The reaction O-H* + Ru(C6H6)(chd) → O-Ru(C6H6)(chd·H)* (Ru(C6H6)(chd) = (benzene)(1,3-cyclohexadiene)ruthenium) at a full inhibitor layer of bis(dimethylamino)dimethylsilane (bound by SiMe2(NMe2)2 + H* → SiC4H12N* + C2H7N; 2.1 per nm²) on OH-terminated amorphous SiO2 (4.1 OH nm⁻²) (1.45 nm² cell, gas at 10 Pa) was studied in transition-state theory on HSE06-D3(BJ)//r²SCAN+rVV10 (remark: not checked against measurements; one patch of a glass that a learned potential made; the product can fall back, so it assumes a further step that takes 1 s; the slab has a lower form; with estimated vibrations), where its log10 of the net rate per site in s⁻¹ at 150 °C, ignoring competing reactions equals -26.0, its log10 of the net rate per site in s⁻¹ at 250 °C, ignoring competing reactions equals -24.0 and its log10 of the net rate per site in s⁻¹ at 350 °C, ignoring competing reactions equals -22.6.